We ran r2SCAN+U on SrMo₃B₄O₁₂ in P1 and found that its mean on-site interatomic force constant (IFC) for Sr is 121 N/m, its mean on-site interatomic force constant (IFC) for Mo is 399 N/m, its mean on-site interatomic force constant (IFC) for B is 602 N/m and its mean on-site interatomic force constant (IFC) for O is 336 N/m.